Computed values

cubic Y2O3 (Ia-3, no. 206), interstitial palladium; HSE06 hybrid DFT; r_min(Pd–O), charge state q = -3: 2.46 angstrom